cubic HfCdF6 (Fm-3m, #225) by DFT (PBEsol) -> E_onset (α = 10 μm⁻¹) 6.893 eV, spectral reflectance at 589 nm 3.309 %, refractive index at 589 nm 1.445, k (589 nm) 0.000, refractive index at 193 nm 1.760, k (193 nm) 0.015
Cu3Au-type Ir3V by DFT (PBEsol) -> formation enthalpy -0.48 eV per atom
monoclinic Pd2SnSeS2 (C2/m, #12) by HSE06 hybrid DFT (remark: doubtful: it relaxed to a cell whose proportions differ from the given one's by over 8%) -> cell volume per atom 22.5 Å³ per atom
trigonal MnTiTe4 (P-3m1, #164) by r2SCAN+rVV10 -> formation enthalpy -0.61 eV per atom
Pd5Cu3 (I4mm) by r2SCAN+D3(BJ)-ATM -> cell volume per atom 13.6 Å³ per atom
rhombohedral Ga4Co3Pt (R3, #146), FM ordering by SOGGA -> magnetization M 0.25 μB/atom
orthorhombic MoSnS4 (Pmma, #51), (010)-plane biaxial strain: +0.8% by rev-vdW-DF2 -> N(E) within ~0.4 eV of EF 0.357 states/eV per atom, ΔE vs. the undeformed cell 0.848 meV/atom, mean in-plane stress σ∥ (positive = tensile) 1.005 GPa
4Hb-tantalum disulfide by r2SCAN+rVV10 -> N(E) within ~0.4 eV of EF 0.504 states/eV per atom
orthorhombic Ni2Co3Fe (Amm2, #38) by HSE06 hybrid DFT -> N(E) within ~0.2 eV of EF 0.296 states/eV per atom, spin polarisation near the Fermi level -33.32 %, maximum spin magnetic moment on a single atom 3.122 μ_B
MnAu5 (Amm2) by PET-OMat-S (machine-learned potential) (remark: not the ground state) -> minimum optical phonon frequency ω_min at the Γ point (imaginary modes negative) 41.68 cm^-1
CaAg5AlGa (Cmcm), on the lattice of CaPd5AlGa by DFT (PBEsol) -> calculated band gap 0.00 eV
trigonal W3TaS7Te (P3m1, #156) by rVV10 -> formation enthalpy -0.81 eV per atom
monoclinic germanium carbide (P2_1/m, #11), at p = 2.5 GPa by HSE06 hybrid DFT -> N(E) within ~0.2 eV of EF 0.096 states/eV per atom
C6H2B2Cl2O4 (P-1) by rVV10 (remark: doubtful) -> directionally averaged hole effective mass (harmonic mean) 1.898 m_e
monoclinic PtVS4 (P2/m, #10) by r2SCAN+rVV10 -> formation enthalpy -0.72 eV per atom
monoclinic Bi4SrBaO8 (Cm, #8) by DFT-LDA -> calculated band gap 2.55 eV
orthorhombic MgPbSe2 (Pmc2_1, #26) by r2SCAN meta-GGA -> formation enthalpy -0.97 eV per atom
tetragonal Mg4HgS5 (I-4, #82), uniaxial [110] strain of +4.5%, laterally clamped by LAK -> calculated Eg^dir 2.931 eV
tialite (aluminum titanate), (001)-plane biaxial strain: +2.4% by HSE06 hybrid DFT -> calculated Eg^dir 4.829 eV
K6H2ClF3 (Cm) by DFT (PBEsol) -> static k value 8.0
triclinic C10H7N3 (P-1, #2), biaxially strained by +2.4% in the (010) plane, cell otherwise fixed by HSE12s -> calculated band gap 3.06 eV
monoclinic PdCuNa2K2S4 (Cm, #8) by BEEF-vdW -> N(E) within ~0.2 eV of EF 0.276 states/eV per atom
rhombohedral TlHgAsSe (R3m, #160) by HSE06 hybrid DFT (remark: doubtful: it includes the strain energy of another functional's geometry) -> formation enthalpy -0.14 eV per atom
triclinic C2H5N11O2 (P-1, #2), at p = 1.5 GPa by M05-2X -> calculated Eg^dir 6.196 eV